intermetallic ErNbMo<sub>4</sub> (F-43m, #216); PET-OMat-S (machine-learned potential); Voigt–Reuss–Hill shear modulus: 51.65 GPa; Hill-averaged Young's modulus: 141.5 GPa; single-crystal elastic constant C11: 241.3 GPa; single-crystal elastic constant C12: 151.3 GPa; single-crystal elastic constant C44: 56.64 GPa
ordered Ga<sub>0.875</sub>Al<sub>0.125</sub>As (Cm, #8), -1% equibiaxial strain in (100); DFT-PBE; average volume per atom: 23.6 Å³/atom